{"formula": "hcp elemental ruthenium", "sg": "#194", "case": "-1.6% biaxial strain in the (0001) plane", "xc": "sX-LDA", "density of states within about 0.2 eV of the Fermi level [states/eV per atom]": 0.638, "mean Fermi velocity [10⁵ m/s]": 9.193}
{"formula": "rock salt plutonium antimonide", "case": "+0.75% biaxial strain in the (001) plane", "xc": "mBEEF", "density of states within about 0.2 eV of the Fermi level [states/eV per atom]": 3.142, "mean Fermi velocity [10⁵ m/s]": 0.837, "spin polarisation near the Fermi level [%]": 95.88, "largest spin moment on one atom [μB]": 5.190, "energy relative to the unstrained cell [meV/atom]": 1.499, "mean in-plane stress, positive in tension [GPa]": 1.112, "lab value": "unstrained PuSb (NaCl type, Fm-3m): ordered moment 0.75 μB (for Pu, ferromagnetic phase)"}
{"formula": "Nb2HfSi3Ge3", "sg": "#5", "xc": "AM05", "density of states within about 0.2 eV of the Fermi level [states/eV per atom]": 0.239}
{"formula": "TiTaCo", "sg": "Fmmm", "case": "+4.5% biaxial strain in the (010) plane", "xc": "rMS-RPBEl", "density of states within about 0.2 eV of the Fermi level [states/eV per atom]": 1.171}
{"formula": "CuIr2Zr3", "sg": "#65", "case": "-4.5% uniaxial strain along [001], other dimensions held", "xc": "MGGAC", "density of states within about 0.2 eV of the Fermi level [states/eV per atom]": 0.623}
{"formula": "infinite-layer NiSrO2", "xc": "DFT (LDA)", "density of states within about 0.2 eV of the Fermi level [states/eV per atom]": 0.803, "mean Fermi velocity [10⁵ m/s]": 2.200, "spin polarisation near the Fermi level [%]": -49.22, "largest spin moment on one atom [μB]": 0.359}
{"formula": "BiNb2S6", "sg": "#12", "case": "-0.5% biaxial strain in the (001) plane", "xc": "DFT-PBEsol", "density of states within about 0.2 eV of the Fermi level [states/eV per atom]": 0.243, "energy relative to the unstrained cell [meV/atom]": 0.634, "mean in-plane stress, positive in tension [GPa]": -0.629}
{"formula": "SrRhCoSnSi", "sg": "Imm2", "xc": "DFT-r2SCAN", "density of states within about 0.2 eV of the Fermi level [states/eV per atom]": 0.345}
{"formula": "GaZr6P2", "sg": "#189", "case": "+3% biaxial strain in the (0001) plane", "xc": "DFT-HSE06", "density of states within about 0.2 eV of the Fermi level [states/eV per atom]": 0.243, "energy relative to the unstrained cell [meV/atom]": 27.04, "mean in-plane stress, positive in tension [GPa]": 7.263}
{"formula": "Ge2Si", "sg": "#194", "xc": "DFT-PBEsol", "density of states within about 0.2 eV of the Fermi level [states/eV per atom]": 0.430}
{"formula": "Ag3Ni2Y3", "sg": "#189", "case": "+2% biaxial strain in the (0001) plane", "xc": "DFT-PBEsol", "remark": "doubtful: the average over energy may be far from the value at the Fermi level itself, and can even change the other way", "density of states within about 0.2 eV of the Fermi level [states/eV per atom]": 0.736}
{"formula": "Cr2Mo2C3", "sg": "#12", "xc": "revTPSS", "density of states within about 0.2 eV of the Fermi level [states/eV per atom]": 0.683}